ordered Cd$_{0.5}$Zn$_{0.5}$O [R3m, No. 160] by DFT (PBE) -> unit-cell parameter a 3.417 angstrom, lattice constant c 17.17 angstrom, crystal density 6.019 g/cm3, mean nearest-neighbor separation 2.043 angstrom
CsLaNi$_4$As$_4$ [C2/m, No. 12] by MACE-MPA-0 (machine-learned potential) -> lowest q = 0 optical phonon frequency ν$_{opt}$ (minus sign if imaginary) 39.88 cm-1
rock salt NaF by hybrid DFT (HSE06) -> calculated energy gap 8.91 eV; vs observed: band gap = 11.5 eV (approximate)
ordered Sn$_{0.5}$Si$_{0.5}$O$_2$ [P2$_1$, No. 4] by DFT (PBEsol) -> shortest Si nearest-neighbour distance 1.614 angstrom, maximum first-shell Si–neighbour separation r$_{max}$ 1.642 angstrom